Computed values

Compound	Method	Result
Pm-3m NiAl(110) on P-62m TaN(10-10)	r2SCAN+rVV10	minimum interfacial distance 1.96 Å
C2/m NbAs2(001) on Cmc21 ZrGeTe4(010)	r2SCAN+rVV10	minimum interfacial distance 2.66 Å; dipole potential step across the interface -0.475 eV
CoGa(111)/hexagonal boron nitride (0001) interface	r2SCAN+rVV10	minimum interfacial distance 2.26 Å; dipole potential step across the interface 1.06 eV
CuAl(10-1)/In4Sn3O12(001) interface	r2SCAN+rVV10	minimum interfacial distance 1.77 Å; dipole potential step across the interface -0.0778 eV